With WC, we obtain for CsSnI₂Cl in P4/mmm (remark: doubtful: it includes the strain energy of another functional's geometry) a formation energy referenced to the Pm3̄m phases of CsSnI₃ and CsSnCl₃ of 6.745 meV atom⁻¹.